Computed values

Crystal  Space group  Case  Functional  Surface energy [J/m^2]
O6ScY3  R-3, no. 148  (21-31)-oriented surface  r2SCAN+rVV10  1.6
Bi3Ge3Y10  P-62m, no. 189  (11-22)-oriented surface  r2SCAN  1.0
Nb4NiGe  I422  (100) surface, no spin  r2SCAN  2.7
BaGeSe4Zn  Ama2, no. 40  (110)-oriented surface  r2SCAN  0.3
Al2GeTe  I-42d, no. 122  (211)-oriented surface  r2SCAN+rVV10  0.8
Ga3Sc5  C2/m, no. 12  (111)-oriented surface  r2SCAN  1.4
LiInGe2O6  C2/c  (110) surface  r2SCAN  0.9
AlOZr6  R-3, no. 148  (21-31)-oriented surface  r2SCAN  1.7
Ga2Te5  I4/m  (121) surface  r2SCAN+rVV10  0.4
O7Sc2Si2  P-1, no. 2  (01-1)-oriented surface  r2SCAN  1.0
MgPRu2  Cmcm, no. 63  (130)-oriented surface  r2SCAN  1.6
Hg2Mn3O8  C2/m, no. 12  (201)-oriented surface  r2SCAN+U  1.1